First-principles data

In-Ga-Zn oxide (amorphous, 1:4:1 metal atomic ratio), Ga atom (bonded to 4 O; 3.80 Å from the defect) at an O vacancy (charge 0; the missing O was bonded to 3 Ga; nearest metals Ga at 1.5 Å, Ga at 1.6 Å, Ga at 2.6 Å, Ga at 3.5 Å and Zn at 3.5 Å) by r2SCAN (remark: such values missed their lab check; a learned potential made the glass) -> quadrupole coupling C_Q of ⁷¹Ga 11.0 MHz, field-gradient asymmetry η 0.62
Mo substitution for Si at the (131) TB of C54 TiSi$_{2}$, Γ = 1/0.73 atoms/nm², orthorhombic axes labelled so that a < b < c by r2SCAN (remark: not checked against measurements) -> Rice-Wang change in the work of separation per solute atom (negative if embrittling) (solute left where the cleavage finds it) 0.25 eV, change in the work of separation per area (solute left where the cleavage finds it) 0.05 J/m², free-surface segregation energy from a substitutional site in bulk TiSi2 (negative if bound) (solute left where the cleavage finds it) -0.83 eV
molybdenum [Im$\bar{3}$m], substitutional-interstitial Al-H pair (Al on the Mo site), supercell with 108 lattice sites by RPBE on rescaled r2SCAN geometries (remark: not checked against measurements; only an order of magnitude, with no vibrational entropy) -> log10 of the equilibrium pairing constant (the pairs' concentration over the product of the lone atoms', all per host atom, in dilute solution at 100 °C) 2.1, log10 of the equilibrium pairing constant (the pairs' concentration over the product of the lone atoms', all per host atom, in dilute solution at 400 °C) 1.7
amorphous Ga-Zn oxide (Ga:Zn = 1:2), Zn atom (bonded to 4 O; to 3 O without the defect; 2.68 Å from the defect) at interstitial H (charge -1; as a hydroxyl; nearest metals Ga at 2.4 Å, Zn at 2.5 Å, Zn at 2.5 Å, Zn at 2.7 Å and Zn at 2.7 Å) by r2SCAN (remark: not checked against measurements; a learned potential made the glass; metals trap two of the electrons, and in HSE06 such forms are almost never as stable as charge +1; includes a lasting rearrangement of the glass; without the cell's charged background, about 0.2 eV higher per unit of positive charge; with the core hole its sign may differ) -> initial-state Zn 1s binding-energy shift (relative to its element's mean in the defect-free film) 0.48 eV, initial-state Zn 1s binding-energy shift (relative to the same atom without the defect) 0.01 eV
monoclinic hafnium oxide [P2$_{1}$/c], tantalum substitutional on hafnium adjacent to an indium substitutional on hafnium (TaHf–InHf), charge -1, spin 1/2, about C1 symmetry, nucleus: Hf with 7 O at 2.05 to 2.25 Å, 3.43 Å from the atom with the most spin by DD-PBE0 on HSE06 geometries -> net spin on the atom (in its Voronoi cell) 0.008 electrons
gaseous LaCl3(PMe3)⁻, doublet, anion of: trichloro(trimethylphosphine)lanthanum by ωB97X-D3(BJ) -> zero-point energy 3.192 eV
clean Ru(0001) surface, Mo atom (bonded to 8 C, and to 4 Ru of the surface) of intact adsorbed Mo(C6H6)2, θ = 0.99 nm⁻² by RPBE ΔSCF on r2SCAN+rVV10 geometries (remark: its lab check passed, but had no case like this; partly dissociated, with a bond stretched by over 18%; its calibration, in a metal, may not carry over; at best metastable, as a reacted form is lower; less sure for a transition metal in a compound) -> core-level Mo 3d5/2 binding energy (from the Fermi level, calibrated to one measured line) 227.93 eV
hydroxylated (101) surface of α-cristobalite SiO$_{2}$, 4.9 OH nm⁻², all single silanols, reaction O-GaCl2* + H → O-GaCl* + HCl (ligand's removal by a hydrogen atom; following O-H* + GaCl3 → O-GaCl2* + HCl; the grafted Ga is bonded to one O and one OH of the surface), slab model with a 1.63 nm² lateral cell by transition-state theory on HSE06-D3(BJ)//r2SCAN+rVV10 (remark: not checked against measurements) -> log10 of the rate of crossing the barrier in s⁻¹ (from the gas at 1 Torr, per free site, 100 °C) -0.5, log10 of the rate of crossing the barrier in s⁻¹ (from the gas at 1 Torr, per free site, 200 °C) 0.8, log10 of the rate of crossing the barrier in s⁻¹ (from the gas at 1 Torr, per free site, 300 °C) 1.6, log10 of the rate of crossing the barrier in s⁻¹ (from the gas at 1 Torr, per free site, 400 °C) 2.3
amorphous In-Ga-Zn oxide (In:Ga:Zn = 2:3:1), O atom (bonded to 2 In, 1 Ga and 1 Zn at 1.85 to 2.36 Å), defect-free, quenched sample 3 by r2SCAN with semicore states (remark: such values missed their lab check; a learned potential made the glass) -> quadrupole coupling C_Q of ¹⁷O 4.05 MHz
bare W(110), ordered monolayer of the phosphonic acid C7H9O3P (R-PO(OH)2 → RPO3H* + ½ H2, R = benzyl) by BEEF-vdW on rev-vdW-DF2 geometries (remark: not checked against measurements; a small difference, which magnifies errors) -> reaction energy per added molecule (on going from 3.54 to 4.04 per nm², negative if favourable) -2.3 eV, reaction energy per added molecule (on going from 4.04 to 4.72 per nm², negative if favourable) -1.2 eV
a bilayer of GaSe-type GaInS2 (S-Ga-In-S from the bottom) on ZrS2 in AbC AbbA stacking, sites lettered from the bottom, anions in capitals, strained to a common lattice by rev-vdW-DF2 with spin-orbit coupling (remark: not checked against measurements) -> valence band maximum relative to the vacuum above (at 0.17 of the way from Γ to K) -6.671 eV, share of the valence band maximum on layer 1 from the bottom 18 %, share of the valence band maximum on layer 2 from the bottom 82 %, conduction band minimum relative to the vacuum above (at M) -5.814 eV, share of the conduction band minimum on layer 1 from the bottom 98 %, share of the conduction band minimum on layer 2 from the bottom 2 %
Zr-doped wurtzite AlN with Zr on 6.25% of cation sites and charge-compensating vacancies on 2.08% of cation sites, -1% biaxially strained (0001) film, disorder represented by a single Al$_{44}$Zr$_{3}$N$_{48}$ SQS, concerted polarization flip through the flat-layered hexagonal structure by LDA (remark: not checked against measurements) -> switching barrier 368.2 meV per formula unit, energy of the reversed state relative to the start, with the dopants left in place 0.1 meV per formula unit, spontaneous polarization (half the charge switched along c) 131.5 μC/cm²
Si(100)-(2×1):H with H–Si–Si–H dimers, C atom (in C7H9Mn; bonded to H, 2 C and Mn; one of 4 alike) of the adsorbed product of the step Si-H* + Mn(EtCp)2 → Si-Mn(EtCp)* + EtCpH, θ = 0.85 nm⁻² by PBEsol ΔSCF on r2SCAN+rVV10 geometries (remark: not checked against measurements; the free molecule's spin state is unsure; the product may have lower forms) -> core-level C 1s binding-energy shift (relative to C bonded to 4 H in gaseous CH4) -1.33 eV
bare bixbyite In2O3(111), recoil ejection of In from the surface, θ = 25° from the outward normal, φ random over open azimuths, In with 5 In-O surface bonds sitting 0.87 Å beneath the highest atom, E$_{R}$ = 17.47 eV, 1.78 nm² cell, T = 0 K, one trajectory by r2SCAN molecular dynamics -> force pulling the In back (at 88.96 fs) 1.98 eV/Å, force pulling the In back (at 108.15 fs) 1.76 eV/Å, force pulling the In back (at 125.82 fs) 1.38 eV/Å, force pulling the In back (at 146.82 fs) 0.95 eV/Å, force pulling the In back (at 170.82 fs) 0.35 eV/Å
sphalerite (zinc sulfide), hydrogen interstitial adjacent to a sulfur vacancy ($\mathrm{H_{i}}$–$\mathrm{V_{S}}$), charge +1, C2v symmetry, local vibrational mode: the 3rd highest of 3, a bend or wag of H across its bonds to Zn and Zn by r2SCAN -> harmonic wavenumber 626 cm-1, harmonic wavenumber (64-site cell, one k-point) 631 cm-1, harmonic wavenumber (D in place of the defect's H) 449 cm-1
Mg-doped Ge (Fd-3m, 6.8×10²⁰ cm⁻³, 1.56 at.% substitutional Mg), periodic charge-neutral doping, pristine r2SCAN lattice constants, SOC not included, using the L-valley conduction band edge by LAK on r2SCAN geometries (remark: the same calculation in HSE06 missed its lab check; the band is ill-defined at some k-points; the mass is rough, as the band is strongly mixed) -> optical effective mass of the holes 0.379 m_e, unscreened plasma energy 2.23 eV